Simulation summary

the gas-phase dissociative electron attachment e⁻ + Mo(tBu)F5 → MoF5⁻ + tBu was studied in r2SCAN-D4//ωB97X-D3(BJ) (remark: not checked against measurements), where its thermochemical onset at 0 K equals -1.79 eV.
w-GaN:Lu with Lu at 16.7% of cation sites (ε = -1% (biaxial), (0001) film, Ga40Lu8N48 SQS supercell, collective wurtzite-to-wurtzite inversion via the layered-hexagonal geometry) was studied in r2SCAN+rVV10 (remark: this method missed its lab check; real films switch at far lower fields), where its forward intrinsic coercive field (maximum-slope estimate from the switching path) equals 40.1 MV/cm and its homogeneous-switching coercive field from the path's steepest slope, backward equals 40.3 MV/cm.
SiF3 adsorbed on the (110) facet of Mo5Si3 with Si as the terminating layer was studied in rev-vdW-DF2, where its net Bader charge of the adsorbate equals -0.40 e, its work function change upon adsorption at one adsorbate per 1.01 nm² equals 0.56 eV and its highest harmonic wavenumber of the adsorbate equals 856 cm-1.
Within detailed balance with unit sticking on r2SCAN+rVV10//rev-vdW-DF2, CH3CH(CH3)CH3 adsorbed on the (110) facet of Al3Ti with Al as the terminating layer (remark: the same calculation in rev-vdW-DF2 missed its lab check on binding energies) is found to have a log10 k_des (s⁻¹) at 200 °C of 12.1, a log10 k_des (s⁻¹) at 300 °C of 12.6 and a log10 k_des (s⁻¹) at 400 °C of 12.9.
Within PBE0-D3(BJ)/SMD//B3LYP-D4, the aqueous cleavage of the Si-O bond of Si(OH)2-O in the ring Si(OH)2O(SiH2O)4 (a cluster model of SiO2) by H3PO4 (with 3 extra explicit water molecules and 1 M etchant, via an associative route) (remark: this method missed its lab check; the change with temperature is unreliable) is found to have a log10 of the reaction rate per bond in 1/s from the Eyring equation at 80 °C with 1 M etchant of 1.4 and a log10 of the reaction rate per bond in 1/s from the Eyring equation at 160 °C with 1 M etchant of 1.4.
A C atom (in C9H15Pt; bonded to 3 H and Pt; 5.4 Å above the adsorbate-free surface's top heavy atom) of the adsorbed product of the step Pt(MeCp)Me3 → C9H15Pt* + H* (Pt(MeCp)Me3 dissociates at a C-H bond of the ring's methyl) on Ir(111), with a quarter layer of O in fcc hollows (2×2) (coverage 0.98 per nm²) was studied in RPBE ΔSCF on r2SCAN+rVV10 geometries (remark: its lab check passed, but had no case like this; the product may have lower forms; a charge-transfer final state, so the main line may lie higher), where its BE(C 1s) relative to the Fermi edge with single-line experimental calibration equals 284.14 eV.
The reaction Al-O + HF → Al-F + H-O of one molecule with one Al-O bond in amorphous Al2SiO5 (at one 1.8 Å bond picked as typical, with the attacked Al bonded to 4 O, and the leaving O to 1 Si and 2 Al at angles of 92° and 138° to the bond) was studied in PBE0-D3(BJ) on r2SCAN+rVV10 geometries (remark: the same calculation in r2SCAN+rVV10 missed its lab check on reaction energies; a learned potential made the glass; the search is unsure in glasses with a metal), where its energy of reaction from the separated gas molecule and glass, negative when energetically favored equals 0.23 eV.
Within HSE06 (partly with r2SCAN force constants) + T-matrix and Boltzmann transport, Cr on Ge's site in diamond-cubic Ge (Fd-3m) (charge -1, 3 unpaired electrons, no free-carrier scattering, 1e20 defects/cm³) (remark: the same calculation in r2SCAN missed its lab check on dopants that give free carriers; leaves out scattering by the defect's spin or reorientation; from a small supercell, whose images affect the defect strongly) is found to have a lattice thermal conductivity κ_L at room temperature for a boundary mean free path of 20 nm of 6.63 W m-1 K-1, a lattice thermal conductivity κ_L at room temperature for a boundary mean free path of 100 nm of 11.8 W m-1 K-1 and a lattice thermal conductivity κ_L at room temperature for a boundary mean free path of 1000 nm of 16.0 W m-1 K-1.
Within DFT-r2SCAN, an O atom (bonded to 3 Ga; 3.28 Å from the defect) at an O vacancy (charge +2; the missing O was bonded to 1 Ga and 2 Zn; nearest metals Ga at 1.8 Å, Zn at 2.1 Å, Zn at 2.2 Å, Ga at 3.2 Å and Zn at 3.5 Å) in amorphous Ga-Zn mixed oxide with a molar Ga-to-Zn ratio of 1:1 (remark: such values missed their lab check; a learned potential made the glass) is found to have a NQCC C_Q for ¹⁷O of 4.18 MHz and an electric field gradient asymmetry parameter of 0.66.
CH3CN/CoSi(100) with mixed Co/Si termination was studied in detailed balance with unit sticking on r2SCAN+rVV10//rev-vdW-DF2 (remark: the same calculation in rev-vdW-DF2 missed its lab check on binding energies; the slab's lower magnetic state isn't used), where its log10 k_des (s⁻¹) at 200 °C equals 0.9, its log10 k_des (s⁻¹) at 300 °C equals 3.6 and its log10 k_des (s⁻¹) at 400 °C equals 5.5.
the gas-phase reaction F2 → 2 F was studied in r2SCAN+rVV10//PBE0-D3(BJ) (remark: not checked against measurements), where its reaction enthalpy Δ_rH at T = 298 K equals 159.9 kJ/mol.
Within ωB97M-V//ωB97X-D3(BJ), the gas-phase fragmentation of RhCl2⁺ to Cl⁺ and neutral RhCl (remark: not checked against measurements; a ground state's spin is unsure) is found to have a dissociation energy D_0 of 5.71 eV.
Within a collision-limit estimate on ωB97M(2)//PBE0-D3(BJ), the gas-phase reaction ZrH(OMe)3 → Zr(OMe)3 + H (remark: not checked against measurements) is found to have an upper-bound log10 k(p→∞) at 200 °C, with k in s⁻¹ of -16.8, an upper-bound log10 k(p→∞) at 300 °C, with k in s⁻¹ of -10.9 and an upper-bound log10 k(p→∞) at 400 °C, with k in s⁻¹ of -6.7.
a slab model of the tetragonal ZrO2 (110) surface (P42/nmc, free-standing, 8 cation layers) (indexed in a 3.6 × 3.6 × 5.2 Å basis, double-sided H2O adsorption, 2 per side per 26 Å² cell) was studied in r2SCAN on r2SCAN+rVV10 geometries (remark: not checked against measurements), where its E_form from bulk monoclinic P21/c and free molecular H2O at 0 K equals 26.5 meV per cation and its E_rel of the parent crystal (reference: bulk monoclinic P21/c) equals 79.8 meV per cation.
Within ωB97M-V//ωB97X-D3(BJ), gaseous FeH(CO)⁺ (cation of: carbonylhydridoiron) is found to have a 2S+1 (ground state) of 5.
Within DFT (LDA), Pca2₁ Hf0.5Zr0.5O2 with 12.5% Ce on the cation sites (coherently strained (111) film, -2% biaxial, disorder represented by one Hf14Zr14Ce4O64 quasirandom cell, single ferroelectric domain, 1-axis long, 3-axis parallel to the fluorite-referenced polarization) (remark: not checked against measurements) is found to have an elastic stiffness C44 of 82 GPa, an elastic stiffness C55 of 89 GPa and an elastic stiffness C66 of 125 GPa.
the P21/c phase of HfO2 (in-plane cell vectors of the polar phase's (011) plane scaled by +3% biaxial strain, own orientation of lowest energy) was studied in HSE06 on r2SCAN+rVV10 geometries (remark: not checked against measurements), where its film energy relative to the polar orthorhombic phase (Pca2_1) film equals 4.9 meV per formula unit.
Within r2SCAN+rVV10, the non-polar Pbcn phase of HfO2 with 6.25% of the cations replaced by Lu and 1.56% of the O sites vacant for charge compensation (σ = 0, single SQS configuration, Hf30Lu2O63) is found to have a V per cation of 36.28 Å3.
Within HISS, interstitial O in a non-crystalline In-Ga-Zn mixed oxide (In:Ga:Zn = 3:2:1 by moles of metal) (at a site where it rests at charge 0 as a peroxide ion, with O bonded to In at 2.35 Å, In at 2.38 Å, In at 2.44 Å, and O bonded to In at 2.13 Å, In at 2.17 Å, In at 2.43 Å, Fermi level at the conduction band minimum, against ½O2) (remark: a learned potential made the glass; not checked against measurements, and a related check on crystals missed; one site in one model) is found to have a formation energy of the defect in the 0 charge state of 1.16 eV and a formation energy of the defect in the -2 charge state of -1.95 eV.
Within PBEsol + Boltzmann transport with a constant relaxation time, Zr3Pd4 (R-3) (r2SCAN structure) (remark: the same calculation in r2SCAN missed its lab check on Hall coefficients for a constant mean free path; a component's sign depends on the scattering that is assumed) is found to have an ordinary Hall coefficient for B ∥ a and ω_cτ ≪ 1 at 295 K (R_H < 0 for electrons) of 3.47 ×10⁻¹⁰ m³/C, a R_H (ordinary, B → 0, B ∥ c, T = 295 K, negative if electron-like) of -2.77 ×10⁻¹⁰ m³/C and an orientation-averaged normal Hall coefficient at 295 K (low field, negative for n-type conduction) of 1.39 ×10⁻¹⁰ m³/C.
Within rev-vdW-DF2, the reaction TiF4* + Si* → TiF3* + SiF* on Si-terminated C54-TiSi2(111) (remark: this method puts whole depositions too far uphill; the surface itself rearranges) is found to have a reaction energy E_rxn, non-interacting separate adsorbates of -0.29 eV.
gaseous TiCl4(PMe3) was studied in PBE0-D3(BJ), where its permanent dipole moment equals 6.46 D, its ε_HOMO equals -7.45 eV, its computed ΔE_HOMO-LUMO equals 4.34 eV, its ZPE equals 316.0 kJ/mol, its molar entropy under standard conditions of pressure, 298 K equals 506 J/(mol K) and its harmonic wavenumber of the most intense infrared absorption equals 454 cm-1.
Within HSE06 on r2SCAN geometries, S on C's site at the C core of the basal 30° Shockley partial in SiC (P63mc) (4H polytype, Burgers vector 1/3⟨1-100⟩, line along ⟨11-20⟩, glide plane (0001), core structure: glide set, with its core atoms paired along the line, one defect per 12.3 Å of line) (remark: the same calculation in r2SCAN missed its lab check in Si) is found to have a dislocation binding energy with the Fermi level at the middle of the band gap, positive if attractive, defect charge +2 in the bulk and 0 at the dislocation core of 1.84 eV, a dislocation binding energy of the defect with charge +2, positive if attractive of 0.70 eV, a dislocation binding energy of the defect with charge +1, positive if attractive of 2.59 eV and a dislocation binding energy of the defect with charge 0, positive if attractive of 4.08 eV.
CHCHCH(a) → C2H2(a) + CH(a) on the nickel (111) surface was studied in RPBE//rev-vdW-DF2 (remark: the saddle has no imaginary mode on a rigid slab; the barrier may be too low, as DFT didn't follow the whole path), where its E_TS − E_IS, with the adsorbed reactant as initial state equals 0.81 eV.
Within PBEsol on r2SCAN+rVV10 geometries, a zero-bias junction of w-Al0.67Sc0.33N(0001) with N-terminated ZrN(111) on both sides (8-cation-plane alloy slab with ordered zigzag chains of the minor cation, ZrN in the NaCl structure epitaxially strained to the slab, atomically abrupt contacts, no domain walls) (remark: the same calculation in HSE06 missed its lab check; an electrode reconstructed) is found to have an electron barrier height for polarization directed away from the interface of 1.76 eV, a Φ_n (P pointing toward the interface) of 1.07 eV, a depth of the valence-band maximum below the electrode Fermi level (P away from the interface) of 0.88 eV and a Φ_p (P pointing toward the interface) of 1.57 eV.
Within HSE06 on r2SCAN+rVV10 geometries, AlN in the NaCl (B1) structure containing 25% calcium and 12.5% tantalum on the metal sites (σ = 0, single SQS configuration, Al30Ca12Ta6N48) (remark: this method missed its lab check) is found to have a computed energy band gap (counting any defect levels) of 2.7 eV.
Sn substituting for Ga, with H added, near the a-HfO2/a-InGaZnO4 interface (6.2 Å deep in a-InGaZnO4, measured from interface 1) was studied in DFT-r2SCAN (remark: one site in one model; not checked against measurements), where its passivation energy with respect to molecular H2 for E_F at midgap of amorphous InGaZnO4 (exothermic < 0) equals -1.26 eV.
Within DFT-r2SCAN, a hafnium monovacancy (VHf) in zircon-type hafnium silicate (in the q = -4 charge state) (remark: such values missed their lab check, which had only other elements; the frozen core may make Hf's shifts 10 to 20% too large) is found to have a ΔE_B(Hf 4f) relative to the perfect crystal (initial state, mean of 4 atoms 3.5 Å from the defect centre) of -1.55 eV.
Within rev-vdW-DF2, the MoOBr4/Mo(321) adsorption system (remark: some starts fell apart, so it may be short-lived) is found to have a nearest-neighbour distance from adsorbate Mo to surface Mo of 2.57 Å, a minimum bond length from adsorbed-species bromine to surface molybdenum of 2.61 Å, a minimum bond length from adsorbed-species oxygen to surface molybdenum of 2.00 Å, a maximum Mo-Br bond length within the adsorbate of 2.93 Å and a r(Mo–O) within the adsorbate of 2.02 Å.
Within DFT-HSE06, RhYB4 (Pbam) (r2SCAN cell and atomic positions, with b > a > c) is found to have a ballistic conductance per unit area across the (001) plane of 0.200 ×10¹⁵ S/m², a ballistic conductance per unit area across the (100) plane of 0.286 ×10¹⁵ S/m², a ballistic conductance per unit area across the (010) plane of 0.301 ×10¹⁵ S/m², a ballistic conductance per unit area across the (110) plane of 0.298 ×10¹⁵ S/m², a ballistic conductance per unit area across the (101) plane of 0.228 ×10¹⁵ S/m² and a ballistic conductance per unit area across the (011) plane of 0.213 ×10¹⁵ S/m².
polar orthorhombic (Pca21) HfO2 with Sm on 6.25% of the cation sites and compensating vacancies on 1.56% of the O sites (zero stress, single Hf30Sm2O63 SQS, single domain, axis 1 ∥ long axis, axis 3 ∥ P (fluorite reference)) was studied in DFT-PBEsol (remark: not checked against measurements), where its elastic stiffness C11 equals 364 GPa, its elastic stiffness C22 equals 373 GPa, its elastic stiffness C33 equals 368 GPa, its elastic stiffness C23 equals 125 GPa, its elastic stiffness C13 equals 115 GPa and its elastic stiffness C12 equals 145 GPa.
Within DD-RSH-CAM, a vanadium-on-aluminum substitution in aluminum arsenide (AlAs) (remark: less sure for a partly filled d or f shell; this method missed its lab check) is found to have a charge-state transition level (0/1-) referenced to the VBM of 1.55 eV and a charge-state transition level (0/1-) under the CBM of 0.68 eV.